crystal & symmetry & case & method & remark & electron effective mass [electron masses] \\
\hline
monoclinic AlGa3O6 & Cm & +1.6% strain along [010], no Poisson relaxation & PBEsol+D3 & - & 0.25 \\
trigonal S7SeW4 & P3m1 & applied [1-100]–[0001] shear of +5.4% & PBE+D3(BJ) & doubtful: the k-points may have missed a band edge, or a crossing of bands & 0.56 \\
monoclinic NiPS3 & C2/m & under biaxial strain of +0.5% in the (001) plane & rev-vdW-DF2 & doubtful & 1.23 \\
monoclinic GeN8Si2Sn3 & Pm & under biaxial strain of +1% in the (100) plane & DFT (LDA) & - & 0.25 \\
tetragonal HfO4Si & I41md & - & SCAN & doubtful: the result may have an error that comes from the set-up or the analysis & 0.76 \\
monoclinic HgIN & P21/c & at p = 4 GPa & GLLB-SC & - & 0.25 \\
rhombohedral S8Sn3Zr & R-3m & - & GLLB-SC & - & 0.44 \\
orthorhombic Ge2Si & Imm2 & at p = 8 GPa & DFT (LDA) & doubtful & 0.24 \\
rhombohedral AsGaP2Se6 & R3 & - & rVV10 & - & 0.24 \\
Sr4IBr7 & Cm & - & AM05 & - & 0.33 \\
orthorhombic InN5Sc4 & Immm & +2.4% uniaxial strain parallel to [001] & DFT (LDA) & - & 0.28 \\
Ga4SeS3 & P3m1 & +1.6% biaxial strain in the (0001) plane & PBE+D3 & - & 0.16 \\